| crystal | symmetry | case | method | remark | formation energy with the Fermi level at midgap [eV] |
|---|---|---|---|---|---|
| AgInTeSe | Cc | F on Se's site, in the growth that favours it most | r2SCAN+rVV10 with HSE06 band edges | further charges may be stable | 1.32 |